{"formula": "niobium molybdenum selenide NbMoSe4", "sg": "#8", "xc": "PBE+D3(BJ)", "heat of formation [eV per atom]": -0.77}
{"formula": "InAs (indium arsenide)", "case": "slab model of the (110) surface, thickness ~9 Å, N replacing the outermost As atoms", "xc": "PBEsol", "EA [eV]": 4.69}
{"formula": "GeSi4Sn", "sg": "#2", "xc": "r2SCAN", "hole effective mass m_h* harmonically averaged over directions [m0]": 0.172}
{"formula": "NiZnGaBi", "sg": "P3m1", "xc": "SevenNet-l3i5 (machine-learned potential)", "Hill-averaged shear modulus G_H [GPa]": 13.07, "VRH Young's modulus [GPa]": 36.47, "elastic stiffness constant C11 [GPa]": 77.62, "elastic stiffness constant C12 [GPa]": 47.04, "elastic stiffness constant C13 [GPa]": 49.76, "elastic stiffness constant C33 [GPa]": 74.66}
{"formula": "intermetallic CoAg", "sg": "#187", "xc": "EAM (force field)", "Hill-averaged shear modulus G_H [GPa]": 45.85, "VRH Young's modulus [GPa]": 124.3, "elastic stiffness constant C11 [GPa]": 225.9, "elastic stiffness constant C12 [GPa]": 130.1, "elastic stiffness constant C13 [GPa]": 95.94, "elastic stiffness constant C33 [GPa]": 202.2}
{"formula": "Sn2GeSi9", "sg": "Cm", "xc": "PET-OMat-S (machine-learned potential)", "incompressibility [GPa]": 72}
{"formula": "Co2AgCu", "sg": "Cm", "case": "(010) surface, 6.5 Å film", "xc": "vdW-DF-cx", "remark": "doubtful: it includes the strain energy of another functional's geometry", "γ_surf [J m⁻²]": 2.18}
{"formula": "2H-gold", "case": "(0001) facet, 17.1 Å thick film", "xc": "revPBE+D3(BJ)", "DOS within ~0.2 eV of E_F [states/eV per atom]": 0.317}
{"formula": "Au3In", "sg": "Pmmn", "case": "(100) surface, 9.4 Å film", "xc": "PBEsol", "remark": "doubtful: it includes the strain energy of another functional's geometry", "γ_surf [J m⁻²]": 1.03}
{"formula": "intermetallic AuCu", "sg": "#59", "case": "(100) facet, 7.0 Å thick film", "xc": "PBE", "E_vac − E_F [eV]": 4.82}
{"formula": "indium gallium aluminum nitride InGa2Al2N5", "sg": "#160", "case": "Va_N^{0} (site 3 of 5), periodic cell with 30 atoms", "xc": "PBEsol", "remark": "doubtful", "total spin magnetic moment of the cell [Bohr magnetons]": 0.125, "largest single-site spin moment (m_max) [Bohr magnetons]": 0.015}
{"formula": "intermetallic TbLaCo4", "sg": "#216", "case": "Sr_Tb, 1 out of 4", "xc": "PBEsol", "substitution energy [eV]": 1.80}
{"formula": "ZrTiO4 (zirconium titanate)", "sg": "#12", "case": "(100) facet, 5.1 Å thick film", "xc": "PBEsol", "EA [eV]": 3.64}
{"formula": "aluminum gallium oxide AlGaO3", "sg": "#148", "xc": "PBEsol", "elastic stiffness constant C44 [GPa]": 99.43, "highest Γ-point phonon frequency of the simulation cell [1/cm]": 703.3, "polycrystalline Poisson's ratio ν (Hill average)": 0.282, "polycrystalline P-wave velocity [km s⁻¹]": 8.575, "transverse elastic wave velocity in the polycrystal [km s⁻¹]": 4.721, "Θ_D (elastic) [K]": 749.3}
{"formula": "AsPTa2", "sg": "#44", "xc": "PBEsol", "DOS within ~0.2 eV of E_F [states/eV per atom]": 0.135}
{"formula": "MoSi2-type AlAu2", "sg": "#139", "xc": "PBE", "DOS within ~0.2 eV of E_F [states/eV per atom]": 0.230, "average electron speed at the Fermi level [10⁵ m/s]": 11.87}
{"formula": "SSe2Zn3", "sg": "#156", "case": "(11-20) facet, 4.0 Å thick film", "xc": "LDA", "VBM depth below vacuum [eV]": 6.28}
{"formula": "BO4Sb", "sg": "#82", "case": "(100) facet, 9.6 Å thick film", "xc": "HSE06@PBE", "calculated energy gap [eV]": 4.46}
{"formula": "silver cadmium antimonide AgCdSb3", "sg": "#107", "xc": "rVV10", "calculated energy gap [eV]": 0.00}
{"formula": "molybdenum cobalt silicide MoCoSi", "sg": "#62", "xc": "MACE-MPA-0 (machine-learned potential)", "incompressibility [GPa]": 269}
{"formula": "Si2C (disilicon carbide)", "sg": "#44", "case": "Va_Si^{0} (next to 2 C), periodic cell with 30 atoms", "xc": "GFN1-xTB (tight binding)", "DOS within ~0.4 eV of E_F [states/eV per atom]": 0.103}
{"formula": "Ge3N8SiSn2", "sg": "#6", "case": "Va_Sn^{0} (site 2 of 2), periodic cell with 28 atoms", "xc": "PBE", "remark": "doubtful", "total spin magnetic moment of the cell [Bohr magnetons]": 4.001}
{"formula": "CdSeTe2Zn2", "sg": "#156", "xc": "PBEsol", "heat of formation [eV per atom]": -0.43}
{"formula": "intermetallic CoCu", "sg": "#187", "xc": "PBEsol", "DOS within ~0.2 eV of E_F [states/eV per atom]": 1.035, "average electron speed at the Fermi level [10⁵ m/s]": 3.121, "spin polarization P close to the Fermi level [%]": -67.29, "largest single-site spin moment (m_max) [Bohr magnetons]": 1.619, "Hill-averaged shear modulus G_H [GPa]": 72.97, "VRH Young's modulus [GPa]": 194.7}